Calculated properties

Task: estimate the r²SCAN+rVV10 result for ordered Tl2Te0.5Se2.5 (space group I4/m, #87).
Answer: Te–Se nearest-neighbor distance 2.85 angstrom and Tl–Se nearest-neighbor distance 2.98 angstrom

Q: What does r²SCAN give for LaNbRh2Bi2 (space group Pmn21)?
A: The occupation n_4d per Rh atom is 8.4, the band center ε_4d − E_VBM of occupied Rh states is -2.55 eV, the occupation n_6s per Bi atom is 1.6, the band center ε_6s − E_VBM of occupied Bi states is -11.12 eV, the occupation n_6p per Bi atom is 3.5 and the band center ε_6p − E_VBM of occupied Bi states is -2.89 eV.

Task: estimate the r²SCAN result for Bi2ZrO5 (bismuth zirconium oxide) (space group Pnma, #62).
Answer: r2SCAN band gap before spin-orbit correction 1.90 eV

Q: What does r²SCAN give for Cu6AuSi2 (copper gold silicide) (space group C2/m, #12)?
A: The Cu–Si nearest-neighbor distance is 2.39 angstrom and the Au–Si nearest-neighbor distance is 2.52 angstrom.